r2SCAN+rVV10 predicts that Ag₃InI₆(1 1 1̄) surface (C2) has a γ_surf of 0.17 J m⁻².

r²SCAN predicts that Ba₈La₁₅WO₃₂(213̄1) surface (R3̄m) (remark: perhaps lowered by a distortion) has a γ_surf of 0.75 J m⁻².

r²SCAN gives Cr₃RhN(1 1 1) surface (Pm3̄m) a γ_surf of 2.21 J m⁻².

r2SCAN+rVV10 gives the (110) surface of K2CuSb (Cmcm) a γ_surf of 0.40 J m⁻².

r²SCAN gives the (11-20) surface of TiNbGa (P63/mmc) a γ_surf of 2.22 J m⁻².

r²SCAN predicts that Rb₃AuSn₄(1 1 0) surface (Pmmn) has a γ_surf of 0.20 J m⁻².

r²SCAN predicts that Ba₃SbN(0 0 1) surface (Pnma) has a γ_surf of 0.43 J m⁻².

r2SCAN+U predicts that Fe₇In(PO₄)₈(1 0 2̄) surface (P1) has a γ_surf of 0.49 J m⁻².

r²SCAN predicts that rock-salt silver fluoride(1 0 0) surface (Fm3̄m) has a γ_surf of 0.35 J m⁻².

r²SCAN predicts that La₃Pd₄(145̄0) surface (R3̄) has a γ_surf of 0.94 J m⁻².

r2SCAN+rVV10 predicts that Sb₃O₄F(2 1 0) surface (P2/c) has a γ_surf of 0.40 J m⁻².

r2SCAN+rVV10 predicts that a (1 1 0)-oriented surface of Zn₂As₂O₇ (zinc pyroarsenate) (C2/m) has a γ_surf of 0.64 J m⁻².

r²SCAN predicts that θ-CuGa₂(1 0 1) surface has a γ_surf of 0.81 J m⁻².

r²SCAN gives Cu₂ZnSiSe₃S(0 3 2) surface (Pc) (remark: perhaps lowered by a distortion) a γ_surf of 0.35 J m⁻².

r²SCAN predicts that the (101) surface of Ge2TcSi21O48 (P1) has a γ_surf of 1.27 J m⁻².

r²SCAN gives Sc₂AgZn₁₆(101̄1) surface (R3m) a γ_surf of 1.20 J m⁻².

GGA-PBEsol gives the (10-10) surface of BaNbS3 (P63/mmc) a γ_surf of 0.29 J m⁻².

r²SCAN predicts that Y₃Zr₂N₄(0 0 1) surface (C2/m) has a γ_surf of 1.91 J m⁻².

r2SCAN+rVV10 gives the (100) surface of CuScTe2 (C2/m) a γ_surf of 0.28 J m⁻².

r2SCAN+rVV10 predicts that a (1 1 0)-oriented surface of MgIn₂S₄ (magnesium indium sulfide) (P4₁22) has a γ_surf of 0.77 J m⁻².

r2SCAN+rVV10 gives the (102) surface of chalcopyrite CdSnP2 (I-42d) a γ_surf of 0.85 J m⁻².

r²SCAN gives ordered CuGa₀.₈₇₅Al₀.₁₂₅O₂(1 0 2̄) surface (P1) a γ_surf of 1.01 J m⁻².

r²SCAN gives Heusler Co₂MnSi(1 1 0) surface a γ_surf of 2.41 J m⁻².

GGA-PBEsol gives ZrNi₄In(3 3 1) surface (F4̄3m) (nonmagnetic calculation) a γ_surf of 2.14 J m⁻².